The (010) surface of YCo3O6 [C2/m] (ending in CoO2 over YCoO2, from the bulk band edges) was studied in r²SCAN+U, where its E_vac − E_CBM equals 3.76 eV.

The (100) surface of MnSn4Te5 [I4] (ending in Sn over Te, from the bulk band edges) was studied in DFT-HSE06, where its E_vac − E_CBM equals 3.91 eV.

Within DFT-HSE06, Ag3InGa2Se6(110) surface [#82] (terminated by 3 Se, with Ag3In2Ga beneath, from the bulk band edges) is found to have an E_vac − E_CBM of 4.73 eV.

HfTi2Ni4Sb4(001) surface [#121] (HfSb2-terminated, with 2 Ni beneath, from the bulk band edges) was studied in DFT-r2SCAN, where its E_vac − E_CBM equals 3.95 eV.

The (2-1-13) surface of BiMg2MnO6 [R3] (ending in Bi over 2 O, from the bulk band edges) was studied in DFT-r2SCAN, where its E_vac − E_CBM equals 4.02 eV.

ZrCuSiAs-type LaMnAsO(101) surface (La-terminated, with MnO beneath, from the bulk band edges) was studied in DFT-r2SCAN, where its E_vac − E_CBM equals 1.68 eV.

Ca(NH3)2(BH4)2(001) surface [#60] (H-terminated, with H and N beneath, from the bulk band edges) was studied in r²SCAN+rVV10, where its E_vac − E_CBM equals 0.17 eV.

Within DFT-HSE06, BiSnBS4(10-1) surface [#4] (SnS-terminated, with 2 S beneath, from the bulk band edges) is found to have an E_vac − E_CBM of 3.44 eV.

AgGaTeSe(110) surface [#9] (Ag-terminated, with Te and Ag beneath, from the bulk band edges) was studied in DFT-HSE06, where its E_vac − E_CBM equals 4.02 eV.

Within DFT-HSE06, CsSmMnSe3(021) surface [#63] (terminated by half a plane of Sm, with Se beneath, from the bulk band edges) (remark: 4f levels left out) is found to have an E_vac − E_CBM of 1.67 eV.

Within DFT-r2SCAN, NaCuZr2F11(010) surface [#2] (F-terminated, with NaF and F beneath, from the bulk band edges) is found to have an E_vac − E_CBM of 4.83 eV.

Sr4RhO6(02-21) surface [#167] (terminated by O (out of Sr2O2), with O and Sr2Rh beneath, from the bulk band edges) was studied in DFT-HSE06, where its E_vac − E_CBM equals 3.75 eV.

The (001) surface of C12H8Cl2N4Ni [P21/c] (ending in N over C, from the bulk band edges) was studied in DFT-HSE06, where its E_vac − E_CBM equals 4.46 eV.

Within DFT-r2SCAN, AgCoS2(01-12) surface [#166] (S-terminated, with AgCo beneath, from the bulk band edges) is found to have an E_vac − E_CBM of 4.96 eV.

La5Gd3O12(01-1) surface [#1] (LaO2-terminated, with LaGdO2 and O beneath, from the bulk band edges) was studied in DFT-HSE06, where its E_vac − E_CBM equals 0.10 eV.

Within DFT-HSE06, the (001) surface of RbEr2Cu3S5 [Cmcm] (ending in S over Er, from the bulk band edges) (remark: 4f levels left out) is found to have an E_vac − E_CBM of 2.43 eV.